Computed values

We ran HSE06 on r²SCAN geometries on an In atom (bonded to 5 O at 2.10 to 2.14 Å) in amorphous InGaZnO4 of low density (5.24 g/cm³) (defect-free, quenched sample 7) (remark: such values missed their lab check, which had only other elements; a learned potential made the glass) and found that its ¹¹⁵In NQCC (C_Q) is 190 MHz.